crystal	symmetry	theory	remark	result
ordered In0.5Ga0.25Al0.25N	I-42m	PBE	-	crystal density 5.898 g/cm^3; average nearest-neighbor distance 1.996 Å
Sc3Ga2AlN6	Cm	PBEsol	-	crystal density 4.297 g/cm^3; average nearest-neighbor distance 1.962 Å; cell length a 11.66 Å; cell parameter along the b axis 3.347 Å; c lattice constant 7.736 Å; conventional unit cell angle β 99.26 °
BiInO2S	I4mm	PBE	-	crystal density 7.473 g/cm^3; average nearest-neighbor distance 2.412 Å; cell length a 3.778 Å; c lattice constant 12.07 Å; mean bond length between the S site and its 21 nearest neighbours 3.495 Å
PbGe	F-43m	PBE	-	crystal density 7.006 g/cm^3; average nearest-neighbor distance 2.782 Å; cell length a 6.426 Å; mean bond length between the Pb site and its 4 nearest neighbours 2.782 Å
Na5Cd2As3	I4/mmm	r2SCAN	-	crystal density 4.014 g/cm^3; average nearest-neighbor distance 2.917 Å; cell length a 4.677 Å; c lattice constant 21.35 Å; d_avg (Na site to first-shell neighbours) 3.157 Å
BaY2HfO6	R32	PBEsol	-	crystal density 6.540 g/cm^3; average nearest-neighbor distance 2.111 Å; cell length a 5.943 Å; c lattice constant 14.68 Å; mean bond length between the Y site and its 6 nearest neighbours 2.248 Å
SnWO5	I4mm	LDA	-	crystal density 4.944 g/cm^3; mean bond length between the Sn site and its 5 nearest neighbours 1.973 Å
Sr2HfSnO6	P4/mmm	PBEsol	-	crystal density 6.945 g/cm^3; average nearest-neighbor distance 2.201 Å; cell length a 4.091 Å; c lattice constant 8.123 Å; mean bond length between the Sn site and its 6 nearest neighbours 2.037 Å
Cu2FeSe3	P-6m2	PBE	not the ground state	crystal density 5.617 g/cm^3; average nearest-neighbor distance 2.392 Å; cell length a 4.036 Å; c lattice constant 17.59 Å; mean bond length between the Fe site and its 4 nearest neighbours 2.428 Å
Sr2MnFeO6	Fm-3m	PBE	-	crystal density 5.477 g/cm^3; average nearest-neighbor distance 2.094 Å; cell length a 7.738 Å; mean bond length between the Fe site and its 6 nearest neighbours 1.933 Å
GeTiO4	Pmn21	PBEsol	-	crystal density 5.155 g/cm^3; average nearest-neighbor distance 1.904 Å; cell length a 2.910 Å; cell parameter along the b axis 9.044 Å; c lattice constant 4.516 Å; mean bond length between the Ti site and its 6 nearest neighbours 1.951 Å
B5NP4	R3m	PBE	-	crystal density 2.993 g/cm^3; average nearest-neighbor distance 1.850 Å; cell length a 3.115 Å; c lattice constant 38.01 Å; d_avg (B site to first-shell neighbours) 1.901 Å